Computed values

Q: What does RPA@r2SCAN give for CaHfN2 (I41/amd)?
A: The E_form is -1.58 eV atom⁻¹.

Q: What does r2SCAN+D3(BJ) give for C4H7I2NS2 (Cc) (at 2.5 GPa)?
A: The maximum first-shell I–neighbour separation r_max is 3.117 Å and the volume strain ε_V is -13.04 %.

Task: estimate the HSE03+SOC result for Sc3HfAg4 (P4/mmm).
Answer: electronic density of states near the Fermi level (within about 0.2 eV) 0.738 states/eV per atom

Q: What does r2SCAN give for InAl4PSb4 (I-4) (at 1 GPa)?
A: The calculated band gap E_g is 1.48 eV.

Q: What does HSE06 give for Ti3WCu2 (P4/mmm) (remark: doubtful: it includes the strain energy of another functional's geometry)?
A: The E_form is 0.03 eV atom⁻¹.

Task: estimate the r2SCAN result for SnGe7C2 (I-4m2) (-0.75% uniaxial deformation along [100]).
Answer: ΔE vs. the undeformed cell 0.323 meV atom⁻¹ and uniaxial stress (+ tensile, − compressive) -0.827 GPa

Q: What does PBEsol give for Pb2MgSn2Te5 (R-3m) (remark: doubtful: the gap is so narrow that the bands may be inverted)?
A: The hole effective mass (harmonic mean over directions) is 0.096 m_0.

Q: What does PET-MAD-S 1.6 (machine-learned potential) give for In5P3As2 (C2)?
A: The θ_D^el is 259.0 K.

Task: estimate the r2SCAN result for TiWCo9Cu (R3m) (+1.5% uniaxial strain along [1-100]) (remark: doubtful).
Answer: electronic density of states near the Fermi level (within about 0.4 eV) 0.808 states/eV per atom, spin polarization near E_F -63.22 %, largest on-site spin moment 1.666 μB, ΔE vs. the undeformed cell 1.636 meV atom⁻¹ and uniaxial stress (+ tensile, − compressive) 2.946 GPa

Q: What does PBEsol+SOC give for Co3Pt2 (P-3m1) (-0.75% biaxial strain in the (0001) plane)?
A: The electronic density of states near the Fermi level (within about 0.2 eV) is 0.943 states/eV per atom, the largest on-site spin moment is 1.805 μB and the highest atom-resolved orbital moment m_L in absolute value is 0.096 μB.

Task: estimate the TASK result for C6H12Se2 (P-1) (at 2 GPa).
Answer: m_e* 2.64 m_0

Task: estimate the optB88-vdW result for B19 WIr.
Answer: incompressibility 334 GPa

Q: What does PBEsol give for YAgCuIn (F-43m)?
A: The atomic volume is 19.0 Å³ per atom.

Q: What does HISS give for silicon ditelluride (Pa-3) (+1.6% uniaxial deformation along [111])?
A: The atomic volume is 25.3 Å³ per atom.

Q: What does r2SCAN+D3(BJ) give for C6H7NS3 (P21/m)?
A: The atomic volume is 11.8 Å³ per atom.

Task: estimate the PBEsol+DMFT result for vanadium dioxide (Pa-3) (lattice fixed to that of SnO2).
Answer: maximum long-time d-shell magnetic moment in the paramagnetic phase 1.042 μB, largest instantaneous d-shell magnetic moment 1.566 μB and QP mass enhancement 5.595